{"compound": "Ge1 Se3 Si1", "space_group": "C2/m", "system": "(001) slab", "method": "r²SCAN+D4", "surface energy σ [J/m2]": 0.1}
{"compound": "Li4BaPd2", "space_group": "P42/mnm", "system": "(221) surface", "method": "DFT-r2SCAN", "surface energy σ [J/m2]": 0.6}
{"compound": "CuGa2AsSe2", "space_group": "I-4m2", "system": "(001) surface", "method": "DFT-r2SCAN", "remark": "may be polar", "surface energy σ [J/m2]": 1.1}
{"compound": "Ba2Ag2Sn intermetallic", "space_group": "C2/c", "system": "(010) slab", "method": "r²SCAN+rVV10", "surface energy σ [J/m2]": 0.7}
{"compound": "Cl6 Pd1 S2", "space_group": "P-1", "system": "(011) slab", "method": "r²SCAN+rVV10", "surface energy σ [J/m2]": 0.2}
{"compound": "gamma-In2Se3", "space_group": "P61", "system": "(10-11) surface", "method": "r²SCAN+rVV10", "surface energy σ [J/m2]": 0.5}
{"compound": "Zr3O2", "space_group": "R-3c", "system": "(11-23) surface", "method": "DFT-r2SCAN", "surface energy σ [J/m2]": 1.7}
{"compound": "C3 In1 N1 Si3", "space_group": "Pm", "system": "(001) slab", "method": "DFT-r2SCAN", "remark": "may be polar", "surface energy σ [J/m2]": 2.1}
{"compound": "inverse spinel Mg2SnO4", "space_group": "Imma", "system": "(110) surface", "method": "DFT-r2SCAN", "surface energy σ [J/m2]": 1.4}
{"compound": "B1 Mg1 O4 Sc1", "space_group": "Pnma", "system": "(110) slab", "method": "DFT-r2SCAN", "surface energy σ [J/m2]": 1.0}
{"compound": "Hg5Pb intermetallic", "space_group": "Pmmn", "system": "(120) slab", "method": "r²SCAN+rVV10", "surface energy σ [J/m2]": 0.5}
{"compound": "double perovskite barium indium tantalate", "system": "(311) slab", "method": "DFT-r2SCAN", "surface energy σ [J/m2]": 1.3}
{"compound": "C2 O1 Zr4", "space_group": "C2/m", "system": "(201) slab", "method": "DFT-r2SCAN", "surface energy σ [J/m2]": 1.8}
{"compound": "F2 O1 Se1 Tb2", "space_group": "P63/m", "system": "(11-20) slab", "method": "DFT-r2SCAN", "remark": "may be polar", "surface energy σ [J/m2]": 0.9}
{"compound": "potassium strontium bismuth oxide (KSr2BiO5)", "space_group": "Immm", "system": "(011) slab, different surface termination", "method": "DFT-r2SCAN", "remark": "may be polar", "surface energy σ [J/m2]": 0.9}
{"compound": "lanthanum yttrium scandium oxide (La3YSc4O12)", "space_group": "Pm", "system": "(001) slab", "method": "DFT-r2SCAN", "surface energy σ [J/m2]": 1.3}